| Compound | Symmetry | System | Theory | Remark | Result |
|---|---|---|---|---|---|
| HfGe2Si3N8 | R-3m | - | DFT-PBEsol | - | wavenumber of the lowest-lying optical phonon at the Brillouin zone centre (negative if imaginary) 98.81 cm-1 |
| RuRh$_2$Ta | #123 | - | DFT-r2SCAN | - | D$_{calc}$ 14.03 g/cm3; mean nearest-neighbour distance 2.721 Å; lattice parameter a 3.848 Å; cell parameter along the c axis 3.900 Å; mean bond length between the Ru site and its 12 nearest neighbours 2.733 Å |
| CdRbP | #187 | - | PBEsol+D3(BJ) | - | directionally averaged hole effective mass (harmonic mean) 0.196 m0 |
| GaScAl3N5 | P1 | - | DFT-PBEsol | - | volume 11.3 Å³/atom |
| Tl3InP2As2 | C2 | - | DFT-r2SCAN | - | wavenumber of the lowest-lying optical phonon at the Brillouin zone centre (negative if imaginary) 35.15 cm-1 |
| ordered TiTa$_{0.5}$Nb$_{0.5}$C$_2$ | #47 | - | DFT-PBEsol | - | volume 10.5 Å³/atom |
| SnNi | #194 | - | DFT-r2SCAN | - | room-temperature resistivity 6.3 μΩ·cm |
| GaBiO$_3$ | #8 | - | r2SCAN-L | - | electron effective mass 0.39 m0 |
| RbO$_2$Cl | #63 | - | DFT-r2SCAN | - | lattice parameter a 6.349 Å; b-axis lattice constant 6.463 Å; cell parameter along the c axis 7.814 Å; D$_{calc}$ 3.168 g/cm3; mean nearest-neighbour distance 1.918 Å; shortest Cl–neighbor distance in the first coordination shell 1.573 Å |
| SnCoMn$_2$ | #216 | (111)-plane biaxial strain: +2%, cell clamped out of plane | WC | doubtful: the run may have ended in a false, metastable or unconverged electronic or spin state | spin polarization around the Fermi energy -58.10 %; largest atomic spin magnetic moment 3.337 μ_B |
| MgO | #225 | +1.6% [110] uniaxial strain | PET-OMAD-S (machine-learned potential) | - | strain energy 2.277 meV atom⁻¹; uniaxial stress (tension positive) 4.810 GPa |
| Co$_3$VTe$_4$ | #215 | - | HSE12s | - | calculated bandgap energy 0.00 eV |
| Sn$_7$C | #25 | ε = +1.5% along [001], all other strain components zero | DFT-HSE06 | - | density of states N(E) averaged over approximately E$_F$ ± 0.2 eV 0.097 states/eV per atom; strain energy 1.760 meV atom⁻¹; uniaxial stress (tension positive) 1.235 GPa |
| GaBi$_3$Se$_6$ | #160 | at the lattice parameters of Bi$_3$InSe$_6$ | vdW-DF3-opt2 | - | calculated E$_g$ (direct) 0.360 eV |
| Ti2CuAl3 | R-3m | - | MACE-MPA-0 (machine-learned potential) | without LO-TO splitting | highest phonon wavenumber at q = 0 (without LO–TO splitting) 469 cm-1 |
| RhCdTlCl$_6$ | #149 | +0.5% isotropic strain within the (10-10) plane | DFT-r2SCAN | - | calculated bandgap energy 1.97 eV |